[HSE06 hybrid DFT] t-phase (P42/nmc) Hf₀.₅Zr₀.₅O₂ with an uncompensated O-vacancy concentration of 1.56% of O sites, stress-free, Hf₁₆Zr₁₆O₆₃ SQS supercell, one configuration (remark: not checked against measurements): average ion-clamped dielectric constant ε_∞ = 4.76
[DFT (PBEsol)] charge-compensated Mg-doped tetragonal HfO₂ (P42/nmc) with Mg on 6.25% of cation sites and vacancies on 3.12% of O sites, ε_xx = ε_yy = 0% referred to the polar phase's (001) plane, this phase's own lowest-energy orientation, one SQS realization, Hf₃₀Mg₂O₆₂ (remark: not checked against measurements; the tetragonal cell is distorted, and is tetragonal only on average): average ion-clamped dielectric constant ε_∞ = 4.98
[DFT (PBEsol)] tellurium-doped ZrO₂ in the polar Pca2_1 phase, Te on 12.5% of cation sites, stress-free, Zr₂₈Te₄O₆₄ SQS supercell, one configuration (remark: not checked against measurements): average ion-clamped dielectric constant ε_∞ = 5.84
[r²SCAN+rVV10] monoclinic (P21/c) ZrO2 with Gd on 6.25% of the cation sites and Ta on 6.25% of the cation sites, stress-free, one quasi-random Zr28Gd2Ta2O64 cell (remark: not checked against measurements): average ion-clamped dielectric constant ε_∞ = 4.90
[r²SCAN+rVV10] t-phase (P42/nmc) Hf₀.₅Zr₀.₅O₂ with an uncompensated O-vacancy concentration of 4.69% of O sites, stress-free, Hf₁₆Zr₁₆O₆₁ SQS supercell, one configuration (remark: not checked against measurements): average ion-clamped dielectric constant ε_∞ = 5.62
[r²SCAN+rVV10] charge-compensated Al-doped tetragonal ZrO₂ (P42/nmc) with Al on 6.25% of cation sites and vacancies on 1.56% of O sites, ε_xx = ε_yy = 0% referred to the polar phase's (111) plane, this phase's own lowest-energy orientation, one SQS realization, Zr₃₀Al₂O₆₃ (remark: not checked against measurements): average ion-clamped dielectric constant ε_∞ = 4.96
[DFT-LDA] Y/F co-substituted polar orthorhombic HfO₂, Y at 6.25% of the cation sublattice and F at 3.12% of the anion sublattice, stress-free, Hf₃₀Y₂O₆₂F₂ SQS supercell, one configuration (remark: not checked against measurements): average ion-clamped dielectric constant ε_∞ = 5.04
[DFT (PBEsol)] Fe-doped monoclinic Hf₀.₅Zr₀.₅O₂ (P21/c) with Fe on 6.25% of cation sites and charge-compensating vacancies on 1.56% of O sites, stress-free, Hf₁₅Zr₁₅Fe₂O₆₃ SQS supercell, one configuration (remark: not checked against measurements): average ion-clamped dielectric constant ε_∞ = 5.28
[DFT-LDA] charge-compensated Y-doped tetragonal ZrO₂ (P42/nmc) with Y on 6.25% of cation sites and vacancies on 1.56% of O sites, ε_xx = ε_yy = -3% referred to the polar phase's (001) plane, this phase's own lowest-energy orientation, one SQS realization, Zr₃₀Y₂O₆₃ (remark: not checked against measurements): average ion-clamped dielectric constant ε_∞ = 5.52
[DFT-LDA] monoclinic HfO₂ (P21/c) alloyed with Si at 18.8% of the metal sites, stress-free, Hf₂₆Si₆O₆₄ SQS supercell, one configuration (remark: not checked against measurements): average ion-clamped dielectric constant ε_∞ = 4.77
[HSE06 hybrid DFT] Al-V co-doped m-ZrO₂ (P21/c), 9.38 cat% Al and 9.38 cat% V, stress-free, Zr₂₆Al₃V₃O₆₄ SQS supercell, one configuration (remark: not checked against measurements): average ion-clamped dielectric constant ε_∞ = 4.56
[HSE06 hybrid DFT] Lu-Ta co-doped m-Hf₀.₅Zr₀.₅O₂ (P21/c), 6.25 cat% Lu and 6.25 cat% Ta, stress-free, Hf₁₄Zr₁₄Lu₂Ta₂O₆₄ SQS supercell, one configuration (remark: not checked against measurements): average ion-clamped dielectric constant ε_∞ = 4.40
[r2SCAN meta-GGA] tetragonal (P42/nmc) ZrO2 with Al on 3.12% of the cation sites, Gd on 3.12% of the cation sites and compensating vacancies on 1.56% of the O sites, stress-free, one quasi-random Zr30AlGdO63 cell (remark: not checked against measurements): average ion-clamped dielectric constant ε_∞ = 4.97
[DFT (PBEsol)] monoclinic (P21/c) Hf0.5Zr0.5O2 with Sn on 18.8% of the cation sites, stress-free, one quasi-random Hf13Zr13Sn6O64 cell (remark: not checked against measurements): average ion-clamped dielectric constant ε_∞ = 5.10
[r²SCAN+rVV10] charge-compensated Pb-doped tetragonal ZrO₂ (P42/nmc) with Pb on 9.38% of cation sites and vacancies on 4.69% of O sites, stress-free, Zr₂₉Pb₃O₆₁ SQS supercell, one configuration (remark: not checked against measurements; the tetragonal cell is distorted, and is tetragonal only on average): average ion-clamped dielectric constant ε_∞ = 5.22
[r2SCAN meta-GGA] charge-compensated Zn-doped tetragonal Hf₀.₅Zr₀.₅O₂ (P42/nmc) with Zn on 3.12% of cation sites and vacancies on 1.56% of O sites, ε_xx = ε_yy = 0% referred to the polar phase's (001) plane, this phase's own lowest-energy orientation, one SQS realization, Zr₁₆Hf₁₅ZnO₆₃ (remark: not checked against measurements; the tetragonal cell is distorted, and is tetragonal only on average): average ion-clamped dielectric constant ε_∞ = 4.83